DFT results

KPuGeSe4 (P21) / r2SCAN+rVV10 / number of electrons in occupied 3p states per K atom: 6.0 / K 3p-band center vs. VBM (occupied states): -13.99 eV / number of electrons in occupied 6d states per Pu atom: 1.9 / number of electrons in occupied 5f states per Pu atom: 5.3 / Pu 5f-band center vs. VBM (occupied states): -0.72 eV / number of electrons in occupied 4s states per Ge atom: 1.2
tetragonal VCuZn2 intermetallic (P4/mmm, no. 123) / r2SCAN meta-GGA / number of electrons in occupied 3d states per V atom: 4.2 / E_F-referenced center of mass of the occupied V 3d partial DOS: -1.64 eV / number of electrons in occupied 3d states per Cu atom: 9.8 / E_F-referenced center of mass of the occupied Cu 3d partial DOS: -3.43 eV / number of electrons in occupied 3d states per Zn atom: 10 / E_F-referenced center of mass of the occupied Zn 3d partial DOS: -7.67 eV